First-principles data

Cs4SnF3 in I-43m by DFT-r2SCAN -> shear modulus 8 GPa, Young's modulus 20 GPa
C₈PbSnTi₇V₂ in No. 156 by DFT-r2SCAN (remark: the magnetic order is undecided) -> largest atomic moment 0.10 μB, magnetisation 0.02 T, size of the spin polarisation at Fermi level 31 %, lead of parallel spins over the best other order 3 meV per magnetic atom